HISS predicts that americium(II) iodide(001) surface (P2_1/c, monoclinic) (7.6 Å film) has a total magnetic moment per atom of 2.33 μ_B/atom.